- ZnVO3F (P21/m, #11): DFT-r2SCAN B/G 3.05, longitudinal sound velocity 6.33 km/s, transverse speed of sound 3.02 km/s, mean sound speed 3.40 km/s, Debye temp. 456 K, κ_L,min 1.4 W/(m·K)
- Ti2NbRh3 (P4/mmm, #123): DFT-r2SCAN (remark: metallic, and in good metals electrons carry most of the heat) B/G 3.65, longitudinal sound velocity 5.66 km/s, transverse speed of sound 2.53 km/s, mean sound speed 2.86 km/s, Debye temp. 345 K, κ_L,min 0.98 W/(m·K)
- Cu2Ag2AuZn2 (C2/m, #12): DFT-r2SCAN (remark: metallic, and in good metals electrons carry most of the heat) B/G 3.70, longitudinal sound velocity 3.95 km/s, transverse speed of sound 1.76 km/s, mean sound speed 1.99 km/s, Debye temp. 241 K, κ_L,min 0.69 W/(m·K)
- Zr6MnGe2 (P-62m, #189): DFT-r2SCAN (remark: metallic, and in good metals electrons carry most of the heat) B/G 1.94, longitudinal sound velocity 5.18 km/s, transverse speed of sound 2.86 km/s, mean sound speed 3.19 km/s, Debye temp. 349 K, κ_L,min 0.82 W/(m·K)